amorphous InGaZnO4 (cooled at 3 K/ps), O atom (neighbours Ga at 1.82 Å (which has 4 O), Ga at 1.87 Å (3 O), In at 2.08 Å (5 O); 2.58 Å from the defect) at an O vacancy holding one H (charge -1; as H on metal; the missing O was bonded to 1 In and 2 Ga; nearest metals Ga at 1.6 Å, In at 1.6 Å, Ga at 2.2 Å, In at 3.1 Å and Ga at 3.6 Å)
functional: HSE06 on r2SCAN geometries
remark: such values missed their lab check; a learned potential made the glass; metals trap two of the electrons, and in HSE06 such forms are almost never as stable as charge +1
quadrupole coupling C_Q of ¹⁷O: 5.38 MHz
field-gradient asymmetry η: 0.49